DFT results

| Formula | Case | Theory | Remark | Result |
|---|---|---|---|---|
| otherwise clean Si(001)-2×1 | reaction F* + H* → HF(g) (recombinative desorption) at facing atoms of two dimer rows (Si-F and Ge-H), 2.36 nm² cell | RPBE//r2SCAN+rVV10 | r2SCAN+rVV10 missed its lab check on barriers; a bare dimer is flat rather than buckled in some state; a spin crossing wasn't calculated; a state with two lone dangling bonds may have a lower, spin-polarized form | activation energy 2.71 eV; reverse reaction barrier relative to the adsorbed product state 0.54 eV |
| dissociation of adsorbed SiH₃CH₃ into adsorbed SiH₂CH₃ and H on Co/Si-terminated CoSi(100) with 20.5 preadsorbed Co atoms per nm² | in-plane cell area 1.17 nm² | RPBE//rev-vdW-DF2 | an adsorbed state may be short-lived; only an estimate, as no saddle converged | reverse activation energy relative to the separately adsorbed products 0.88 eV |
| amorphous phase of In-Ga-Zn-O with 1:3:6 cation stoichiometry | Zn atom (bonded to 4 O; 3.67 Å from the defect) at an O vacancy (charge +2; the missing O was bonded to 1 Ga and 3 Zn; nearest metals Zn at 2.2 Å, Ga at 2.3 Å, Zn at 2.5 Å, Zn at 2.6 Å and Ga at 3.1 Å) | LAK on r2SCAN geometries | such values missed their lab check; a learned potential made the glass; includes a lasting rearrangement of the glass | ⁶⁷Zn C_Q 21.3 MHz |
| hydroxylated anatase TiO2(001), with 4.7 terminal OH per nm² | Cl atom (bonded to Si) of intact adsorbed Si(nPr)Cl3, coverage 0.78 per nm² | PBEsol ΔSCF on r2SCAN+rVV10 geometries | not checked against measurements; the real surface's full reconstruction is left out | core-level Cl 2p3/2 binding-energy shift relative to Cl bonded to Si in gaseous Si(nPr)Cl₃ -1.36 eV |